Calculated properties

- WMoP2As2 in Cm: r2SCAN formation energy -0.3 eV/atom
- MgYPd in P63/mmc: MS1 formation energy -0.6 eV/atom
- Zn3Ga2Se6 in R3: PET-MAD-S 1.6 (machine-learned potential) formation energy -0.8 eV/atom
- Cs2InBiI6 in R-3: HSE06 formation energy -1.1 eV/atom
- LuCu6S8 in Fm-3m: optB86b-vdW (remark: doubtful: it includes the strain energy of another functional's geometry) formation energy -0.4 eV/atom
- Mg2Sc2Au in I4/mmm: HSE06 (remark: doubtful: it includes the strain energy of another functional's geometry) formation energy -0.4 eV/atom
- Re2Co3Zn in P-3m1: SevenNet-0 (machine-learned potential) (remark: doubtful: this method may have relaxed the cell to another structure than the given one) formation energy 0.1 eV/atom
- Ga6N3PAs2 in P3m1: r2SCAN formation energy -0.2 eV/atom
- Sc2Hf2Pd9Pt3 in Fmm2: r²SCAN-L (remark: doubtful: it includes the strain energy of another functional's geometry) formation energy -0.9 eV/atom
- YWN3 in P21/m: LDA (remark: doubtful: it includes the strain energy of another functional's geometry) formation energy -1.3 eV/atom
- Ag7Pd2 in I4/mmm: PET-OMat-S (machine-learned potential) formation energy 0.0 eV/atom
- ordered Sn0.25Si0.25Ge0.5 in Pmc21: MACE-MPA-0 (machine-learned potential) formation energy 0.1 eV/atom
- BaIrAlO6 in P-31m: PBEsol formation energy -1.7 eV/atom
- LiIr2AuO6 in R3: mBEEF formation energy -0.6 eV/atom
- Bi2S3 in R-3m: r2SCAN formation energy 0.3 eV/atom [experimental value: Bi2S3 (bismuthinite, Pnma): formation enthalpy = -143.1 kJ/mol]
- Cu2HgSiO4 in Pmn21: MACE-MPA-0 (machine-learned potential) formation energy -1.3 eV/atom